With r²SCAN, we obtain for CeRh2Sn2 (P4/nmm) an energy of formation of -0.77 eV/atom.